Computed values

Rh single atom + V_S(top) + V_S(bottom), nearest pair, in free-standing 1T-HfS$_2$ monolayer / HSE06+rVV10 on r2SCAN+rVV10 geometries (remark: not checked against measurements; leaving the opening costs more) / barrier to cross the sheet from its landing position: 1.79 eV